Calculated properties

When NiTa (#123) (at the lattice parameters of TaPt) is calculated with PBEsol, the softest optical mode frequency at q = 0 (negative if unstable) is 119.5 cm⁻¹. When Ba2Sn3O8 (C2/m) is calculated with r2SCAN+D3(BJ)-ATM, the softest optical mode frequency at q = 0 (negative if unstable) is 93.44 cm⁻¹, the relative permittivity ε_r (electronic contribution, averaged over directions) is 3.532 and the mean long-wavelength refractive index is 1.879. When RhIrMoV (#47) is calculated with HSEsol, the softest optical mode frequency at q = 0 (negative if unstable) is 118.4 cm⁻¹. We ran r2SCAN on CaRbCsCl4 (#107) (under biaxial strain of -2.4% in the (001) plane) and found that its softest optical mode frequency at q = 0 (negative if unstable) is 38.23 cm⁻¹, its relative permittivity ε_r (electronic contribution, averaged over directions) is 2.465, its mean long-wavelength refractive index is 1.570 and its Δn (n_e − n_o) is -0.004. When CsPSSe2 (#71) (uniaxial strain ε = +1.6% along [100]) is calculated with HSE06, the softest optical mode frequency at q = 0 (negative if unstable) is 28.98 cm⁻¹. When 2H-Au (under uniaxial strain of +1% in the [11-20] direction, other dimensions fixed) is calculated with EAM (force field), the softest optical mode frequency at q = 0 (negative if unstable) is 54.13 cm⁻¹. We ran PBEsol on NbTi3Si4 (Pm) and found that its softest optical mode frequency at q = 0 (negative if unstable) is 164.5 cm⁻¹, its electron-phonon coupling strength λ is 0.337 and its electron mean free path at room temperature is 6.062 nm. We ran PBEsol on Cu2ScYO2Te2 (#99) (at the lattice parameters of YScCu2O2Se2) and found that its softest optical mode frequency at q = 0 (negative if unstable) is 81.02 cm⁻¹, its relative permittivity ε_r (electronic contribution, averaged over directions) is 10.76 and its mean long-wavelength refractive index is 3.280.